Calculated properties

Q: What does DFT-r2SCAN give for BaAu₂P₄ (space group I4/mmm, #139)?
A: The formation energy from the elements is -0.4 eV per atom.

Task: estimate the WC result for Ag₃Cd (space group Pm-3m, #221) (on the lattice of Ag3In) (remark: without LO-TO splitting).
Answer: ω_max(Γ) 160 cm-1

Task: estimate the DFT-HSE06 result for Ti₂AlC (space group R-3m, #166) (-1.5% biaxial strain in the (11-20) plane).
Answer: N(E) within ~0.2 eV of EF 0.240 states/eV per atom, mean magnitude of the group velocity on the Fermi surface 5.746 10⁵ m/s, total energy per atom referenced to zero strain 7.058 meV/atom and mean in-plane stress σ∥ (positive = tensile) -5.606 GPa

Q: What does DFT-PBEsol give for ordered MgS₀.₆Te₀.₄ (space group I-4m2, #119)?
A: The K0 is 47 GPa.

Task: estimate the DFT-r2SCAN result for CaPdRuSiGe (space group C2221).
Answer: formation energy from the elements -0.7 eV per atom

Task: estimate the DFT-r2SCAN result for BaSb2O6 (space group P4/mmm) (-2% biaxial strain in the (001) plane) (remark: without LO-TO splitting).
Answer: ω_max(Γ) 929 cm-1

Q: What does DFT-HSE06 give for BaY (space group P6₃/mmc, #194)?
A: The theoretical E_gap is 0.0 eV.

Q: What does DFT-r2SCAN give for HfSnO₄ (space group Cmmm, #65) (-1.5% biaxial strain in the (001) plane)?
A: The wavenumber of the lowest-lying optical phonon at the Brillouin zone centre (negative if imaginary) is 106.5 cm-1, the average κL at 300 K is 33.74 W m⁻¹ K⁻¹ and the isotropic average of the lattice thermal conductivity tensor at 300 K in the absence of isotopic disorder is 34.38 W m⁻¹ K⁻¹.

Q: What does DFT-r2SCAN give for α′-Ag₃In (+1% uniaxial strain along [111], other dimensions held) (remark: without LO-TO splitting)?
A: The ω_max(Γ) is 144 cm-1.

Q: What does AM05 give for Mg₂ScPd₃ (space group P4/mmm, #123) (+3% uniaxial strain along [110]) (remark: doubtful)?
A: The total energy per atom referenced to zero strain is 3.980 meV/atom.

Task: estimate the r2SCAN+D4 result for LaSeO₃F (space group P2₁/m, #11).
Answer: cell volume per atom 19 Å3/atom

Task: estimate the DFT-PBEsol result for LiCd₂GaO₄ (space group I-42m, #121).
Answer: directional harmonic mean hole mass ⟨1/mh*⟩⁻¹ 0.595 m₀, arithmetic mean of the Voigt and Reuss shear moduli 25.64 GPa, E_Hill 70.16 GPa, stiffness matrix element C11 102.3 GPa and stiffness matrix element C12 72.47 GPa

Task: estimate the DFT-HSE06 result for Sr₆Ag₃Al₂Sn (space group C2, #5) (remark: doubtful: it relaxed to a cell whose proportions differ from the given one's by over 8%).
Answer: transverse sound velocity vt of the polycrystalline aggregate 1.726 km/s and θD^el 177.8 K

Q: What does DFT-PBEsol give for V₃Hg (space group Pm-3n, #223)?
A: The K0 is 181 GPa.

Q: What does PET-OMat-S (machine-learned potential) give for Hf₂IrNi₃ (space group R-3m, #166)?
A: The formation energy from the elements is -0.6 eV per atom.

Task: estimate the DFT-PBEsol result for CuIn₄P₄Se (space group R3m, #160).
Answer: N(E) within ~0.2 eV of EF 0.318 states/eV per atom

Task: estimate the DFT-r2SCAN result for Ti₃C₂N (space group P-3m1, #164) (on the lattice of Zr3C2N).
Answer: N(E) within ~0.2 eV of EF 0.296 states/eV per atom

Q: What does DFT-HSE06 give for LaIrNi (space group Imma, #74)?
A: The formation energy from the elements is -0.6 eV per atom.

Q: What does PBEsol on HSE06 bands + SOC give for ordered Sc₀.₂₅Ga₀.₂₅Al₀.₅N (space group Pm, #6) (at 16 GPa)?
A: The mean mobility of electrons over crystal directions at 300 K is 350.2 cm²/(V s).

Q: What does DFT-PBEsol give for Pd₃Ag₃Sn₂ (space group P-6m2, #187)?
A: The cell volume per atom is 17 Å3/atom.

Q: What does r2SCAN+D3(BJ) give for Sb4Al3PAs6 (space group R3m)?
A: The cell volume per atom is 29 Å3/atom.

Task: estimate the MVS result for ZrMo₃Ge₂ (space group I4mm, #107).
Answer: N(E) within ~0.2 eV of EF 0.439 states/eV per atom

Task: estimate the RPA@r2SCAN result for AlB2-type TiB2 (space group P6/mmm).
Answer: formation energy from the elements -1.0 eV per atom
Experimentally, it has a formation enthalpy of -323.84 kJ/mol (AlB2 type, 298 K).

Task: estimate the DFT-PBEsol result for La₃Ga₂ (space group I4/mmm, #139) (-3% biaxial strain in the (001) plane).
Answer: cell volume per atom 27 Å3/atom